Calculated properties

r²SCAN+rVV10 predicts that SnScYSe4 (space group R3m, rhombohedral) has a bulk elastic modulus of 36 GPa.
r²SCAN+rVV10 gives Zn2Hg2BaS5 (space group P222_1, orthorhombic) a bulk elastic modulus of 65 GPa.